Computed values

AlN (hexagonal, P63mc) with 6.25% Te occupancy on the N site (3.0×10²¹ cm⁻³), periodic dopants in the neutral charge state, lattice vectors of the r2SCAN-relaxed undoped host, spin-orbit effects omitted
functional: r2SCAN
remark: not checked against measurements; the structure may be peculiar to so small a cell
calculated mean energy of the lowest minority-spin impurity band in the gap (above the valence band edge): 0.28 eV
calculated bottom of the lowest minority-spin impurity band in the gap (above the valence band edge): -0.06 eV
calculated top of the lowest minority-spin impurity band in the gap (above the valence band edge): 1.37 eV
filling of the lowest minority-spin impurity band in the gap: 100 %
share on Te of the lowest minority-spin impurity band in the gap: 43 %
share on Te's neighbors of the lowest minority-spin impurity band in the gap: 8 %